First-principles data

DFT-LDA run on ordered K1.5Li0.5O (Pn-3m, No. 224) finished: orientationally averaged effective hole mass (harmonic average) = 3.784 m0
GGA-PBE run on In2PO5 (P-1), -1.5% biaxial strain in the (001) plane (remark: doubtful) finished: orientationally averaged effective hole mass (harmonic average) = 2.453 m0